Within HSE06 hybrid DFT, monoclinic Tl<sub>3</sub>UPu<sub>2</sub>Te<sub>6</sub> in C2/m, #12 is found to have a theoretical VBM–CBM gap of 1.34 eV. Within HSE06 hybrid DFT, orthorhombic KNaSrBr<sub>4</sub> in Imma, #74 is found to have a theoretical VBM–CBM gap of 5.24 eV. Within HSE06 hybrid DFT, tetragonal Ca<sub>2</sub>ZnGe<sub>2</sub>O<sub>7</sub> in P-42<sub>1</sub>m, #113 is found to have a theoretical VBM–CBM gap of 4.91 eV. Within HSE06 hybrid DFT, rhombohedral Li<sub>6</sub>PaO<sub>6</sub> in R-3m, #166 is found to have a theoretical VBM–CBM gap of 0.00 eV. Within r²SCAN+rVV10, orthorhombic CrTa<sub>4</sub>Se<sub>4</sub> in Pbam, #55 is found to have a theoretical VBM–CBM gap of 0.00 eV. RbGdBeF6 in P21/m was studied in HSE06 hybrid DFT, where its theoretical VBM–CBM gap equals 9.63 eV. tetragonal Ag<sub>5</sub>InSn<sub>2</sub> in I4/mmm, #139 was studied in HSE06 hybrid DFT, where its theoretical VBM–CBM gap equals 0.00 eV. CuHgPuO5 in C2/c was studied in r²SCAN+U, where its theoretical VBM–CBM gap equals 0.56 eV. triclinic FeCo<sub>2</sub> in P-1, #2 was studied in HSE06 hybrid DFT, where its theoretical VBM–CBM gap equals 0.00 eV. Within HSE06 hybrid DFT, cubic TaOsSb in F-43m, #216 is found to have a theoretical VBM–CBM gap of 1.23 eV. C₄H₆CdClN₂O₄P in P1̄ was studied in HSE06 hybrid DFT, where its theoretical VBM–CBM gap equals 4.22 eV. Within r2SCAN meta-GGA, orthorhombic Y<sub>2</sub>Ir<sub>2</sub>Ga in Immm, #71 is found to have a theoretical VBM–CBM gap of 0.00 eV.